Simulation summary

slab model of the tetragonal ZrO2 (101) surface (P42/nmc, free-standing, 5 cation layers), Miller indices refer to a 3.6 × 3.6 × 5.2 Å cell, 1×2 supercell, clean surfaces; LDA on r2SCAN+rVV10 geometries (remark: not checked against measurements); specific surface energy (mean of both faces) 1.4 J m-2; energy with respect to the bulk monoclinic (P21/c) phase 451.0 meV per cation; bulk energy of the parent phase with respect to monoclinic P21/c bulk 54.7 meV per cation; size of the vacuum-level shift from one face to the other 0.00 eV
a free-standing (010) film of 8 cation layers cut from polar orthorhombic (Pca21) HfO2, polar axis c, with 2 H2O taken up on each face per 26 Å² cell; r2SCAN on r2SCAN+rVV10 geometries (remark: the same calculation in r2SCAN+rVV10 missed its lab check); specific surface energy (mean of both faces, relative to the crystal and free H2O at 0 K) -0.2 J m-2; binding energy per adsorbed H2O relative to the pristine film (negative for favorable binding) -1.860 eV
unsupported 4-cation-layer (011) slab cleaved from ferroelectric o-Hf0.5Zr0.5O2 (Pca21), polarization along the c axis, alternating Hf/Zr layers, OH⁻ added to the positive side and H⁺ to the negative side, 1 of each per 37 Å² surface cell; LDA on r2SCAN+rVV10 geometries (remark: not checked against measurements); specific surface energy (mean of both faces, relative to the crystal and free H2O at 0 K) 1.1 J m-2; energy measured from the monoclinic (P21/c) bulk and a reservoir of free H2O at 0 K 715.6 meV per cation; bulk energy of the parent phase with respect to monoclinic P21/c bulk 43.3 meV per cation; ΔE per surface charge pair added by H2O uptake, vs. the bare slab (negative if favorable) -3.605 eV